Simulation summary

According to r2SCAN+rVV10, PdSe3TlU (Cmcm) has an unsigned on-site spin magnetic moment (U, w/ SOC) of 1.50 μB.

According to DFT (r2SCAN), AmCNa2O7P (P21/m) has an unsigned on-site spin magnetic moment (Am, w/ SOC) of 5.34 μB and a total spin magnetic moment with spin-orbit coupling of 5.86 μB per formula unit.

According to DFT (r2SCAN), Cs2KO5Pu (Immm) has an unsigned on-site spin magnetic moment (Pu, w/ SOC) of 1.03 μB.

At the DFT (r2SCAN) level, CuGeO6Te (C2/c) shows an unsigned on-site spin magnetic moment (Cu, w/ SOC) of 0.72 μB.

At the r2SCAN+U level, Br4Cl2K2Np (C2/m) shows an unsigned on-site spin magnetic moment (Np, w/ SOC) of 2.75 μB and a total spin magnetic moment with spin-orbit coupling of 2.88 μB per formula unit.

At the DFT (r2SCAN) level, Ca2LaNi2Pt7 (R-3m) shows an unsigned on-site spin magnetic moment (Ni, w/ SOC) of 0.51 μB.

According to r2SCAN+U, BaCsNpO4 (I4mm) has an unsigned on-site spin magnetic moment (Np, w/ SOC) of 1.65 μB and a total spin magnetic moment with spin-orbit coupling of 1.92 μB per formula unit.

According to r2SCAN+rVV10, Ba2BePuS5 (Cmc21) has an unsigned on-site spin magnetic moment (Pu, w/ SOC) of 3.79 μB and a total spin magnetic moment with spin-orbit coupling of 3.86 μB per formula unit.